DFT results

[DFT-r2SCAN] Ca3Pd3Hg [Cmcm]: ρ_calc = 6.61 g/cm3, ΔE vs. competing phases = 10 meV atom⁻¹, E_coh = 3.40 eV/atom, DOS at the Fermi level = 0.35 per eV per atom
[DFT-PBEsol] Hf3SiN2 [No. 194]: ρ_calc = 12.19 g/cm3, ΔE vs. competing phases = 117 meV atom⁻¹, DOS at the Fermi level = 0.27 per eV per atom
[r2SCAN+U] MnSiF6 [No. 148]: ρ_calc = 3.43 g/cm3, ΔE vs. competing phases = -54 meV atom⁻¹
[DFT-r2SCAN] SiTe3 [P21/c]: ρ_calc = 4.18 g/cm3, ΔE vs. competing phases = 24 meV atom⁻¹, E_coh = 2.93 eV/atom
[r2SCAN+rVV10] Tl2SnSb2Te6 [No. 162]: ρ_calc = 6.67 g/cm3, ΔE vs. competing phases = 44 meV atom⁻¹, E_coh = 2.81 eV/atom, DOS at the Fermi level = 0.34 per eV per atom
[r2SCAN+rVV10] Cs8K8Pb15IrCl48 [No. 1]: ρ_calc = 4.08 g/cm3, ΔE vs. competing phases = 57 meV atom⁻¹, E_coh = 3.38 eV/atom
[DFT-r2SCAN] Sr3GeO5 [I4cm]: ρ_calc = 5.18 g/cm3, ΔE vs. competing phases = 24 meV atom⁻¹, E_coh = 5.38 eV/atom
[r2SCAN+rVV10] La3Cu4Ge4 [Immm]: ρ_calc = 7.43 g/cm3, E_coh = 4.78 eV/atom, DOS at the Fermi level = 0.272 per eV per atom
[HSEsol] Zn16GeSi16Sb31 [No. 5]: ρ_calc = 5.20 g/cm3, ΔE vs. competing phases = 52 meV atom⁻¹
[r2SCAN+rVV10] PtAgBi2 [No. 164]: ρ_calc = 12.41 g/cm3, ΔE vs. competing phases = 67 meV atom⁻¹, E_coh = 3.74 eV/atom, DOS at the Fermi level = 0.34 per eV per atom
[DFT-r2SCAN] Y2ZnO4 [No. 227]: ρ_calc = 5.13 g/cm3, ΔE vs. competing phases = 196 meV atom⁻¹, E_coh = 6.05 eV/atom
[DFT-r2SCAN] Sc2Hf3N4 [C2/m]: ρ_calc = 9.83 g/cm3, ΔE vs. competing phases = 77 meV atom⁻¹, E_coh = 7.00 eV/atom, DOS at the Fermi level = 0.34 per eV per atom
[DFT-PBEsol] Ba3Ga3N5 [C2/c]: ρ_calc = 6.13 g/cm3, ΔE vs. competing phases = 10 meV atom⁻¹; vs measured: density 6.004 g/cm³ (monoclinic, calculated from X-ray cell)
[rev-vdW-DF2] δ-Sb2Te: ρ_calc = 6.41 g/cm3, ΔE vs. competing phases = 6 meV atom⁻¹, DOS at the Fermi level = 0.06 per eV per atom
[r2SCAN+rVV10] Ag16Hg8CoSn7Se8S24 [Cm]: ρ_calc = 5.92 g/cm3, ΔE vs. competing phases = 50 meV atom⁻¹, E_coh = 3.10 eV/atom, DOS at the Fermi level = 0.15 per eV per atom
[DFT-r2SCAN] Ag8Zn3NiSc4F28 [P-1]: ρ_calc = 5.01 g/cm3, ΔE vs. competing phases = 11 meV atom⁻¹, E_coh = 4.30 eV/atom
[DFT-r2SCAN] CdGa2GeN4 [No. 121]: ρ_calc = 6.48 g/cm3, ΔE vs. competing phases = 47 meV atom⁻¹, E_coh = 4.06 eV/atom
[DFT-r2SCAN] ZnIn2SnO6 [No. 146]: ρ_calc = 7.02 g/cm3, ΔE vs. competing phases = 40 meV atom⁻¹, E_coh = 4.40 eV/atom
[r2SCAN+rVV10] C2O3F2 [No. 19]: ρ_calc = 2.14 g/cm3, ΔE vs. competing phases = 172 meV atom⁻¹, E_coh = 5.12 eV/atom
[r2SCAN+rVV10] GeS3 [P21/m]: ρ_calc = 3.12 g/cm3, ΔE vs. competing phases = 230 meV atom⁻¹, E_coh = 3.39 eV/atom; vs measured: GeS3 (amorphous): density 2.5 g/cm³
[r2SCAN+rVV10] Rb2TeSe4 [No. 12]: ρ_calc = 4.57 g/cm3, ΔE vs. competing phases = -26 meV atom⁻¹, E_coh = 2.89 eV/atom
[DFT-r2SCAN] Y3PdGe3 [No. 12]: ρ_calc = 6.55 g/cm3, ΔE vs. competing phases = 2 meV atom⁻¹, E_coh = 5.02 eV/atom, DOS at the Fermi level = 0.42 per eV per atom
[DFT-r2SCAN] La2NiSi2 [No. 12], NSP calculation: ρ_calc = 5.96 g/cm3, E_coh = 5.11 eV/atom, DOS at the Fermi level = 0.589 per eV per atom
[DFT-r2SCAN] Sc3C [No. 166]: ρ_calc = 3.05 g/cm3, ΔE vs. competing phases = 78 meV atom⁻¹, E_coh = 5.28 eV/atom, DOS at the Fermi level = 0.72 per eV per atom
[DFT-r2SCAN] AcNiIn [No. 12]: ρ_calc = 8.87 g/cm3, ΔE vs. competing phases = -28 meV atom⁻¹, E_coh = 3.99 eV/atom, DOS at the Fermi level = 0.51 per eV per atom
[DFT-r2SCAN] Pd5Ga2Si [No. 55]: ρ_calc = 10.04 g/cm3, ΔE vs. competing phases = 37 meV atom⁻¹, E_coh = 4.48 eV/atom, DOS at the Fermi level = 0.35 per eV per atom
[r2SCAN+rVV10] Mg2ZnS3 [No. 9]: ρ_calc = 2.72 g/cm3, ΔE vs. competing phases = 48 meV atom⁻¹, E_coh = 3.82 eV/atom
[r2SCAN+rVV10] InSbTe3 [No. 160]: ρ_calc = 6.40 g/cm3, ΔE vs. competing phases = 18 meV atom⁻¹, E_coh = 2.85 eV/atom
[DFT (LDA)] Pt5Te4 [No. 14]: ρ_calc = 13.11 g/cm3, ΔE vs. competing phases = 20 meV atom⁻¹, DOS at the Fermi level = 0.36 per eV per atom
[DFT-r2SCAN] KLiZnTe2 [I-4m2]: ρ_calc = 4.24 g/cm3, ΔE vs. competing phases = -11 meV atom⁻¹, E_coh = 2.70 eV/atom
[DFT-r2SCAN] La2MgIrO6 [No. 14]: ρ_calc = 7.88 g/cm3, ΔE vs. competing phases = -17 meV atom⁻¹, E_coh = 6.15 eV/atom
[DFT-r2SCAN] BaW2TeO9 [No. 4]: ρ_calc = 7.02 g/cm3, ΔE vs. competing phases = 8 meV atom⁻¹, E_coh = 5.81 eV/atom